DFT results

With r²SCAN, we obtain for the bcc Mo(110) / bcc W(110) junction (the lowest in energy of 3 small samples, listed from the bottom up, strained by up to 0.3%, close-packed rows parallel, with about 50% of the atoms exchanged at random between the two interfacial planes) (remark: the mixing is imposed, and needn't be stable) a closest Mo–W contact between the molybdenum below and the tungsten above of 2.73 angstrom.